{"formula": "KTa9Nb4Bi2", "sg": "P4/nmm", "xc": "DFT-r2SCAN", "net spin moment [μB/atom]": 0.00}
{"formula": "Y5GaTe5", "sg": "C2/m", "xc": "r2SCAN+rVV10", "net spin moment [μB/atom]": 0.00}
{"formula": "Cs2Ba3Mo3Re2O20", "sg": "I41/a", "xc": "DFT-r2SCAN", "net spin moment [μB/atom]": 0.00}
{"formula": "VSi2", "sg": "Cmcm", "xc": "DFT-r2SCAN", "net spin moment [μB/atom]": 0.00}